Simulation summary

r2SCAN-L run on Fe2Pd6Au in No. 69, AFM, alternating (110) planes (remark: doubtful: it includes the strain energy of another functional's geometry) finished: energy relative to the ferromagnetically initialized state = 100.3 meV per Fe atom
BEEF-vdW run on Sr2FeWO6 in Fm-3m, no spin finished: energy relative to the ferromagnetically initialized state = 409.1 meV per Fe atom
WC run on CsFeI3 in No. 194, AFM, alternating (0001) planes (remark: doubtful: it includes the strain energy of another functional's geometry) finished: energy relative to the ferromagnetically initialized state = 36.22 meV per Fe atom
rMS-RPBEl run on FeSnPb in No. 46, AFM, alternating (001) planes (remark: doubtful: it includes the strain energy of another functional's geometry) finished: energy relative to the ferromagnetically initialized state = -9.25 meV per Fe atom
DFT-r2SCAN run on Sr2FeAsO6 in I4/m, spins alternating (110) planes (remark: doubtful: it includes the strain energy of another functional's geometry) finished: energy relative to the ferromagnetically initialized state = -79.37 meV per Fe atom
DFT-PBEsol run on Fe2Pd3Au in No. 123, spin-restricted (remark: doubtful) finished: energy relative to the ferromagnetically initialized state = 837.5 meV per Fe atom
LAK run on Sc2Fe2CSn2 in No. 12, spin-restricted (remark: doubtful: it includes the strain energy of another functional's geometry) finished: energy relative to the ferromagnetically initialized state = 1002 meV per Fe atom
rMS-RPBEl run on Hf4Fe3Pt in No. 47, spin-restricted (remark: doubtful: it includes the strain energy of another functional's geometry) finished: energy relative to the ferromagnetically initialized state = 126.3 meV per Fe atom
MS1 run on LiFeI4 in No. 10, AFM, alternating (001) planes (remark: doubtful: it includes the strain energy of another functional's geometry) finished: energy relative to the ferromagnetically initialized state = -15.04 meV per Fe atom
DFT-r2SCAN run on Fe2Pd12ZnHg in No. 139, AFM, alternating (101) planes (remark: doubtful: it includes the strain energy of another functional's geometry) finished: energy relative to the ferromagnetically initialized state = 170.8 meV per Fe atom
DFT (LDA) run on Fe6Si in No. 166, spin-restricted (remark: doubtful: it includes the strain energy of another functional's geometry) finished: energy relative to the ferromagnetically initialized state = 200.2 meV per Fe atom
OFR2 run on Fe2Se3 in R-3, no spin (remark: doubtful: it includes the strain energy of another functional's geometry) finished: energy relative to the ferromagnetically initialized state = 14.85 meV per Fe atom